{"compound": "zirconium niobium silicide ZrNb3Si4", "space_group": "Pm", "method": "LAK", "atomic volume [Å^3/atom]": 16.4}